bond scission of adsorbed CH3CH2CH2 that gives CH3CHCH2* and H* on rhodium (100) / rev-vdW-DF2 (remark: not checked against measurements) / reaction energy with each species adsorbed separately: -0.49 eV
Si(110) surface with each topmost Si atom bonded to one H atom, etch step (*Si)Si(OH)3 + H2O2(g) → *Si(OH) + Si(OH)4(g) (H2O2 breaking the last Si-Si back bond; once the site has reacted with 2 H2O), lateral cell size: 1.25 nm² / HSE06-D3(BJ)//r²SCAN+rVV10 with a ωB97M-V cluster correction (remark: not checked against measurements; may include the relief of strain in an etched pit) / relative energy of the separated products (separated reactants = 0): -6.63 eV / energy of the adsorbed products relative to the separated reactants: -7.28 eV / energy required to desorb the volatile reaction product: 0.65 eV
Ir(111) with 8.8 O per nm² on its terrace, etch step *IrO2 + *O → IrO3(g) (the Ir is an adatom, and takes O from the terrace), 1.02 nm² cell / rev-vdW-DF2//r²SCAN+rVV10 (remark: not checked against measurements; its electronic state is in doubt; the open-shell product is less sure) / reaction energy including product desorption: 1.86 eV / energy of the desorbed gaseous product relative to its adsorbed state: 2.10 eV / E_des of the product from its lowest-energy adsorbed state found: 2.43 eV
clean (111) surface of CuO, ligand transfer O* + SF4 → O-SF3* + F*, which hands F to a top Cu atom (originally bonded to 3 O), in-plane supercell area: 1.39 nm2 / rev-vdW-DF2//r²SCAN+rVV10 (remark: not checked against measurements; its electronic state is in doubt; r2SCAN+rVV10 distorts this crystal's cell) / reaction energy from the separated reactants to the product: -0.71 eV
a-As2Se3, reaction As-As + HF → As-F + H-As of one molecule with one As-As bond, single bond picked as typical, 2.46 Å, attacked As with Se/As neighbour counts 2/1, leaving As with Se/As counts 2/1, angles 88° and 105° to the bond / rev-vdW-DF2 on r²SCAN+rVV10 geometries (remark: the same calculation in r2SCAN+rVV10 missed its lab check on reaction energies; a learned potential made the glass) / energy of reaction from the separated gas molecule and glass, negative when energetically favored: 0.39 eV
glassy SiO2 of low density, reaction Si-O + HCl → Si-Cl + H-O of one molecule with one Si-O bond, lowest among the bonds of this kind examined / PBE0-D3(BJ) on r²SCAN+rVV10 geometries (remark: the same calculation in r2SCAN+rVV10 missed its lab check on reaction energies; the glass is a bond-switching model) / energy of reaction from the separated gas molecule and glass, negative when energetically favored: -0.32 eV
scission of surface-bound SiHN(CH3)2 into surface-bound N(CH3)2 and SiH on the Co/Si termination of CoSi2(110) / rev-vdW-DF2 (remark: not checked against measurements) / reaction energy with each species adsorbed separately: -0.65 eV
dissociation step *CCN → *CN + *C on the (111) facet of NiSi terminated by both Ni and Si / optB88-vdW//rev-vdW-DF2 (remark: not checked against measurements; the surface itself rearranges) / reaction energy with each species adsorbed separately: 0.61 eV
Si-rich a-SiN:H with 13 at.% H (Si52N56H16 model), reaction Si-Si + H2 → Si-H + H-Si of one molecule with one Si-Si bond, breaking one 2.6 Å bond picked to give a low-energy transition state, where the target Si bonds to 2 N and 2 Si and the outgoing Si to 1 N and 3 Si, making angles of 109°, 112° and 126° with the bond being broken / r²SCAN+rVV10 (remark: this method missed its lab check on reaction energies; the glass is a bond-switching model) / energy of reaction from the separated gas molecule and glass, negative when energetically favored: -0.13 eV
fivefold-coordinated site on the α-AlF3 (01-12) surface, ligand transfer F* + AlCl(CH3)2 → Cl* + AlF(CH3)2, which hands Cl to a top Al atom (originally bonded to 5 F; already with 1 Cl in place of as many F), in-plane supercell area: 1.92 nm2 / r²SCAN+rVV10 (remark: not checked against measurements; other bonds change too; the ligand ends on another atom) / ΔE_r from isolated reactants to desorbed products: 0.28 eV
the reaction HN(CH3)2* → N(CH3)2* + H* on Al-terminated γ-TiAl(110) precovered with 8.8 C per nm², 1.37 nm² cell / optB88-vdW//rev-vdW-DF2 (remark: not checked against measurements; the surface itself rearranges; the layer rearranges into a lower form than its reference; an adsorbed state may be short-lived; the layer has a lower arrangement that the search missed; may include a further rebuilding of the surface; the layer is metastable) / reaction energy with each species adsorbed separately: -1.07 eV
splitting of adsorbed H2 into 2 adsorbed hydrogen atoms on the molybdenum (110) surface carrying 12.5 CO species per square nanometer, periodic surface cell of 1.12 square nanometres / optB88-vdW//rev-vdW-DF2 (remark: not checked against measurements) / reaction energy with each species adsorbed separately: -0.59 eV
bond scission of adsorbed CH3CH that gives CH3* and CH* on the Al-terminated (10-11) surface of Ni2Al3 / RPBE//rev-vdW-DF2 (remark: not checked against measurements) / reaction energy with each species adsorbed separately: -0.89 eV
hydroxylated m-HfO2(-111) surface with 2.3 nm⁻² terminal and 2.3 nm⁻² bridging OH, reaction O-H* + SiH3Cl → O-SiH3* + HCl (first ligand exchange), computational cell spanning 1.31 nm^2 / RPBE//r²SCAN+rVV10 (remark: not checked against measurements; other bonds change too) / ΔE from infinitely separated reactants to infinitely separated products: 0.25 eV / ΔE (separated reactants → adsorbed products, before desorption): 0.21 eV / energy change on desorption of the product molecule (adsorbed → gas): 0.03 eV
the reaction Ni(tmeda)Cl2* + Al(CH3)2* → Ni(tmeda)Cl* + Al(CH3)2Cl* on Ni(111), tmeda: tetramethylethylenediamine / RPBE//rev-vdW-DF2 (remark: this method puts whole depositions too far uphill; a bond is so stretched that an adsorbate may be little more than its pieces; a pose with a barely broken bond is lower) / reaction energy with each species adsorbed separately: -0.72 eV
amorphous SiBCN with 8 at.% H (Si28B24N54C8H10 model), reaction B-N + CH3OH → B-OCH3 + H-N of one molecule with one B-N bond, single site chosen for low TS energy: bond length 1.46 Å, attacked B bound to 2 N and 1 C, leaving N bound to 1 B and 2 Si at 109° and 114° to the reacting bond / r²SCAN on r²SCAN+rVV10 geometries (remark: the same calculation in r2SCAN+rVV10 missed its lab check on reaction energies; the glass is a bond-switching model; this glass's gap and easiest reactions may be those of defects; the attacked bond doesn't fully break) / energy of reaction from the separated gas molecule and glass, negative when energetically favored: -0.43 eV